DFT results

Compound  Method  Remark  per-path rate constant for interlayer hopping down the step at 25 °C [s⁻¹]  per-path rate constant for interlayer hopping down the step at 100 °C [s⁻¹]  per-path rate constant for interlayer hopping down the step at 250 °C [s⁻¹]  per-path rate constant for interlayer hopping down the step at 400 °C [s⁻¹]
one Rh adatom at the triangular-microfaceted B step of the Ir(111) surface  transition-state theory on PBEsol with r2SCAN+rVV10's prefactor  the same calculation in r2SCAN+rVV10 missed its lab check on barriers  22000  860000  5.7e+07  5.8e+08